Within GGA-PBE, Cd5S3Se2 in R3m is found to have a reciprocal of the direction-averaged inverse hole effective mass of 0.240 m_e.

AlGaCu$_2$O$_4$ in P$\bar{3}$m1 was studied in GGA-PBEsol (remark: doubtful), where its reciprocal of the direction-averaged inverse hole effective mass equals 3.927 m_e.

BaSrZr2O6 in I-42m was studied in PBE+U (remark: doubtful), where its reciprocal of the direction-averaged inverse hole effective mass equals 2.342 m_e.

hafnium(IV) silicate in P6$_3$mc was studied in r²SCAN (remark: doubtful), where its reciprocal of the direction-averaged inverse hole effective mass equals 2.172 m_e.

Within r²SCAN, Ti$_2$La$_3$N$_3$O$_4$ in I$\bar{4}$m2 is found to have a reciprocal of the direction-averaged inverse hole effective mass of 0.596 m_e.

Within GLLB-SC, KLi6BiO6 in R-3m (+0.5% uniaxial strain along [1-100]) (remark: doubtful) is found to have a reciprocal of the direction-averaged inverse hole effective mass of 1.750 m_e.

Within r²SCAN, strontium bismuth tantalum oxide in I4/mmm (at 4 GPa) is found to have a reciprocal of the direction-averaged inverse hole effective mass of 1.536 m_e.

Within GGA-PBE, Be3ZnO4 in Amm2 (+0.75% uniaxial strain along [010]) is found to have a reciprocal of the direction-averaged inverse hole effective mass of 1.329 m_e, an E(ε) − E(0) of 0.300 meV/atom and a σ$_{uniaxial}$ (tensile > 0) of 1.714 GPa.

Within GGA-PBE, Mg$_3$HgS$_3$Se in P3m1 is found to have a reciprocal of the direction-averaged inverse hole effective mass of 0.337 m_e, a Hill shear modulus of 17.25 GPa, a Young's modulus (Voigt–Reuss–Hill average) of 46.51 GPa, an elastic modulus C$_{11}$ of 75.88 GPa and an elastic modulus C$_{12}$ of 42.74 GPa.

cubic perovskite LaAlO$_3$ (uniaxially strained by +2% along [110]) was studied in r²SCAN+D3(BJ)-ATM+SOC, where its reciprocal of the direction-averaged inverse hole effective mass equals 0.945 m_e, its E(ε) − E(0) equals 4.800 meV/atom and its σ$_{uniaxial}$ (tensile > 0) equals 7.031 GPa.

Within GGA-PBE, HgLa$_4$ZnSe$_8$ in I$\bar{4}$ (-1% (001) biaxial strain) is found to have a reciprocal of the direction-averaged inverse hole effective mass of 0.760 m_e, an E(ε) − E(0) of 1.315 meV/atom and a half-trace of the in-plane stress tensor (compression negative) of -0.619 GPa.

Within PBE+D3(BJ), MoW$_3$Se$_6$Te$_2$ in Pmm2 (strained +5.4% in shear between [010] and [001]) is found to have a reciprocal of the direction-averaged inverse hole effective mass of 0.969 m_e, an E(ε) − E(0) of 4.206 meV/atom and a τ of 1.012 GPa.

Within r²SCAN, InAlN2 in P3m1 (-1.5% uniaxial strain along [0001]) is found to have a reciprocal of the direction-averaged inverse hole effective mass of 0.558 m_e.

Cs2NaAlCl6 in Fm-3m (-2% biaxial strain in the (001) plane) was studied in GGA-PBEsol (remark: doubtful), where its reciprocal of the direction-averaged inverse hole effective mass equals 1.490 m_e.

Within GGA-PBE, Ga$_4$InP$_5$ in Imm2 (uniaxially strained by +4.5% along [100]) is found to have a reciprocal of the direction-averaged inverse hole effective mass of 0.174 m_e, an E(ε) − E(0) of 14.57 meV/atom and a σ$_{uniaxial}$ (tensile > 0) of 4.725 GPa.

Within GGA-PBE, Al$_2$GaN$_3$ in P6$_3$mc is found to have a reciprocal of the direction-averaged inverse hole effective mass of 0.807 m_e.

In2SeS in Pmn21 (-0.8% biaxial strain in the (001) plane) was studied in PBE+D3, where its reciprocal of the direction-averaged inverse hole effective mass equals 0.490 m_e.

cubic SrTiO3 in Pm-3m was studied in GGA-PBEsol (remark: doubtful), where its reciprocal of the direction-averaged inverse hole effective mass equals 1.125 m_e.

InNa$_2$ClBr$_2$ in P3m1 was studied in GGA-PBE (remark: doubtful), where its reciprocal of the direction-averaged inverse hole effective mass equals 1.887 m_e.

Within PBE+D3, CaLi$_4$Se$_2$I$_2$ in P4/mmm is found to have a reciprocal of the direction-averaged inverse hole effective mass of 0.602 m_e, a Hill shear modulus of 11.90 GPa, a Young's modulus (Voigt–Reuss–Hill average) of 31.03 GPa, an elastic modulus C$_{11}$ of 40.15 GPa and an elastic modulus C$_{12}$ of 21.57 GPa.

Within PW91, a sheet of BiSbSeTe2 (+3% uniaxial strain in its plane, at right angles to a shortest lattice vector) is found to have a reciprocal of the direction-averaged inverse hole effective mass of 0.501 m_e.

Within r²SCAN, GaAlN2 in P3m1 (-0.8% biaxial strain in the (0001) plane) is found to have a reciprocal of the direction-averaged inverse hole effective mass of 0.684 m_e, an E(ε) − E(0) of 2.206 meV/atom and a half-trace of the in-plane stress tensor (compression negative) of -3.856 GPa.

Within GFN1-xTB (tight binding), a sheet of WSSe is found to have a reciprocal of the direction-averaged inverse hole effective mass of 0.755 m_e.

A nanosheet of gallium mononitride was studied in revPBE+D3(BJ), where its reciprocal of the direction-averaged inverse hole effective mass equals 1.244 m_e.